Calculated properties

Compound; Space group; Functional; Remark; m_e* [m_0]
monoclinic TiSe2I2; C2/m, No. 12; GAM; -; 1.29
rhombohedral RbBaSrO6I; R3, No. 146; PBEsol; -; 0.60
monoclinic Cu2NiZrO4; P2/m, No. 10; HSE06; -; 0.67
tetragonal PoGa2Te4; I4/m, No. 87; r²SCAN+D3(BJ); -; 0.20
rhombohedral NaYIn2I6; R3, No. 146; r2SCAN; -; 1.47
Sr2Al4Te5Se3; P1; PBEsol; -; 0.39
trigonal NaLi2YP2; P-3m1, No. 164; r2SCAN; -; 0.46
In2SnTe3S2; P1; r2SCAN; -; 0.26
Zn2GeSiN4; I-42m; PBEsol; -; 0.25
MgPbHg2S4; Cm; LDA; doubtful: the gap is so narrow that the bands may be inverted; 0.16
Ba5Au2O8; I4/mmm; r²SCAN+rVV10; -; 0.53
KTlSr2Br6; R3; r²SCAN+rVV10; -; 0.89
rhombohedral Sr3Ca3SnS8; R-3m, No. 166; r2SCAN; -; 0.38
rhombohedral CsKYInCl6; R3, No. 146; optB88-vdW; -; 1.08
rhombohedral Cs2Rb2CdP2; R-3m, No. 166; r2SCAN; -; 0.31
monoclinic BaMgPtO3; C2/m, No. 12; r²SCAN+rVV10; doubtful; 0.47
tetragonal B4P2AsSb; P-4m2, No. 115; GFN1-xTB (tight binding); -; 0.50
cubic PbZn3S4; P-43m, No. 215; MGGAC; -; 0.43
triclinic RbPCl3F; P1, No. 1; r2SCAN; doubtful; 1.98
trigonal MgCd2Zn3Se6; P3m1, No. 156; HSE06; -; 0.13
Ag2ZnTiTe4; I-4; N12; -; 0.63
monoclinic HfSn3S6Se2; C2/m, No. 12; r2SCAN; -; 0.42
orthorhombic CsBi2F7; Cmmm, No. 65; WC; -; 0.56
monoclinic Na2Li2HfO4; C2/m, No. 12; r2SCAN; -; 0.60